Compound; Space group; Theory; Remark; Result
CrFe2Ru; I4/mmm; GGA-PBEsol; doubtful; "longitudinal speed of sound in a polycrystal 6.825 km/s; transverse speed of sound in a polycrystal 3.943 km/s; elastic Debye temperature 580.8 K"
rhombohedral CaCu2Al; R-3m; r²SCAN; -; "lattice constant a 4.223 Å; lattice constant c 14.98 Å; density 4.182 g/cm³; mean distance to the nearest neighbour 2.562 Å"
trigonal LaRh2O6; P-31m; GGA-PBEsol; -; "density of states within about 0.2 eV of the Fermi level 0.577 states/eV per atom; spin polarisation near the Fermi level -6.08 %; largest spin moment on one atom 0.713 μB"
tetragonal K2MgCl2I2; I4/mmm; r²SCAN; -; "onset of strong absorption (10 per μm) 5.656 eV; reflectance at 589 nm 8.530 %; refractive index at 589 nm 1.825; extinction coefficient at 589 nm 0.000; refractive index at 193 nm 2.704; extinction coefficient at 193 nm 0.503"